Computed values

Calculations on the (0001) surface of NiPtF6 in R-3 (ending in half a plane of Ni over 3 F) with r²SCAN+U yield an outward relaxation of surface Ni atoms relative to the slab center of -2.10 Å.
Calculations on the (01-12) surface of K2SrCr2O8 in R-3m (ending in O over K) with r2SCAN meta-GGA yield an outward relaxation of surface O atoms relative to the slab center of 0.08 Å.